Simulation summary

ScGeTe4 in Cmc21 by rev-vdW-DF2 → formation energy -0.5 eV/atom
Y5LiIn4 intermetallic in P4/mmm, +2.4% uniaxial strain along [100] by hybrid DFT (HSE06) → computed band gap 0.0 eV
scandium titanium silicide ScTi3Si2 in Fmm2 by PET-OMat-S (machine-learned potential) → bulk modulus 117 GPa
Au8In intermetallic in I4/mmm by PET-OMat-S (machine-learned potential) → elastic constant C44 16.21 GPa, Poisson's ratio (Hill average) 0.455, longitudinal speed of sound in a polycrystal 2.861 km/s, transverse speed of sound in a polycrystal 0.825 km/s, elastic Debye temperature 106.2 K
Rb2K2AuBr2Cl in P2/m, +2.4% biaxial strain in the (001) plane by DFT (LDA) → energy relative to the unstrained cell 2.702 meV/atom, mean in-plane stress, positive in tension 0.528 GPa
scandium aluminum gallium nitride ScAl2Ga2N5 in C2 by DFT (r2SCAN) → electron effective mass 0.50 m_e
zincblende CdSe, +1.5% uniaxial strain along [111] by hybrid DFT (HSE06) → computed smallest direct gap 1.444 eV, hole mass (harmonic mean over directions) 0.276 m_e, energy relative to the unstrained cell 0.587 meV/atom, uniaxial stress, positive in tension 0.914 GPa [lab value: unstrained CdSe (P63mc): hole mass 0.6 m_e (density-of-states); unstrained CdSe (sphalerite, F-43m): band gap 1.7 eV (300 K, direct)]
TiNb15 in Pm-3m by hybrid DFT (HSE06) → lowest optical phonon at the zone centre (negative if imaginary) 97.77 cm⁻¹